With LDA, we obtain for tetragonal Y<sub>4</sub>Rh<sub>3</sub>Pt (P4/mmm) (remark: doubtful: it includes the strain energy of another functional's geometry) an E<sub>form</sub> of -0.91 eV per atom.
Calculations on spinel Co<sub>3</sub>Se<sub>4</sub> (Fd-3m) with PBEsol yield a Poisson's ratio from the Hill-averaged bulk and shear moduli of 0.357, a polycrystalline longitudinal sound velocity of 5.042 km s⁻¹, a transverse elastic wave velocity in the polycrystal of 2.379 km s⁻¹ and a Θ<sub>D</sub> (elastic) of 315.1 K.
Calculations on tetragonal ordered Hf<sub>0.5</sub>Zr<sub>0.5</sub>IrCoPb (P-4m2) with r²SCAN (remark: doubtful: it relaxed to a cell whose proportions differ from the given one's by over 8%) yield a lowest q = 0 optical phonon frequency ν<sub>opt</sub> (minus sign if imaginary) of 55.52 cm-1.
Calculations on tetragonal CoCuAl<sub>2</sub> (I4/mmm) with PET-OMAD-S (machine-learned potential) yield an atomic volume of 12.0 Å3/atom.
With PBEsol, we obtain for tetragonal Mo<sub>2</sub>Co (I4/mcm) (-0.75% uniaxial strain along [110]) a density of states within about 0.2 eV of the Fermi energy of 1.059 states/eV per atom, a strain-induced change in total energy of 0.648 meV per atom and a σ (uniaxial, tension positive) of -2.123 GPa.
With r²SCAN, we obtain for orthorhombic Sc<sub>2</sub>SnSe (Cmcm) an E<sub>form</sub> of -1.24 eV per atom.
With HSE06, we obtain for monoclinic Co<sub>4</sub>PdPt (Cm) (no spin) a calculated energy gap of 0.00 eV.
Calculations on Fe5Pt4Ni (Pmmm) (+2.4% biaxial strain in the (001) plane) with PBEsol yield a lattice parameter along the a axis of 2.727 Å, a lattice constant b of 3.764 Å, a cell length c of 13.05 Å, a density ρ of 13.86 g/cm³, an average distance from each atom to its closest neighbor of 2.566 Å and a shortest center-to-vertex distance in the Ni coordination polyhedron of 2.508 Å.
Calculations on γ′-Ni<sub>3</sub>Al (Pm-3m) with r²SCAN yield a Θ<sub>D</sub> (elastic) of 544.0 K. Experimentally, Ni3Al (Pm-3m) has a Debye temperature of 462 K (from elastic constants, from measured elastic moduli).
With PBEsol, we obtain for hexagonal LuV<sub>2</sub> (P6/mmm) an elastic tensor component C<sub>13</sub> of 89.78 GPa, an elastic tensor component C<sub>33</sub> of 139.6 GPa, an elastic tensor component C<sub>44</sub> of 31.52 GPa, a Poisson's ratio from the Hill-averaged bulk and shear moduli of 0.355, a polycrystalline longitudinal sound velocity of 4.270 km s⁻¹ and a transverse elastic wave velocity in the polycrystal of 2.026 km s⁻¹.
Calculations on VW3O8 (Immm) (-2.4% uniaxial strain along [001]) with r²SCAN yield a density of states within about 0.4 eV of the Fermi energy of 0.320 states/eV per atom, a spin polarization P close to the Fermi level of -19.43 %, a max. atomic spin moment m<sub>s</sub> of 1.804 Bohr magnetons, a strain-induced change in total energy of 11.12 meV per atom and a σ (uniaxial, tension positive) of -13.32 GPa.
With PET-OMat-S (machine-learned potential), we obtain for trigonal InAl<sub>2</sub>NP<sub>2</sub> (P3m1) (remark: without LO-TO splitting) a highest Γ-point phonon frequency of 675 cm-1.